Calculated properties

MgHg2Te3 in I-4m2, no. 119; HSE06@PBE; calculated band gap: 0.81 eV
chalcopyrite silver aluminum selenide (110) in I-42d, no. 122, 6.4-Å-thick slab; PBE; electron affinity: 4.32 eV
MoPBr in P63mc; PET-MAD-S 1.6+D3(BJ) (machine-learned potential); bulk modulus: 54 GPa
Al2Ga2SiO8 in C2/m, no. 12, Sn(Ga), substitution level 1/4; PBE (remark: doubtful); substitution energy: 3.36 eV
GeSiN2O in P2_1, no. 4; PBEsol; lattice constant a: 5.372 Å; lattice constant b: 4.988 Å; lattice constant c: 5.388 Å; β of the conventional cell: 116.7 °
Ga3Al2As4Sb in R3m, no. 160, neutral V(Al) (next to 4 As), 30-atom simulation cell; PBEsol; mean outward shift of the defect site's first shell of neighbours: -0.225 Å; largest shift of a host atom: 0.316 Å
CaMgF4 in Cmmm, no. 65, Li(Mg), substitution level 1/4; revPBE+D3(BJ) (remark: doubtful: it includes the strain energy of another functional's geometry); substitution energy: 5.20 eV
TiNiSi4 in R-3m, Al substituting for Ni, 1 in 4; PET-OMat-S (machine-learned potential); substitution energy: 2.62 eV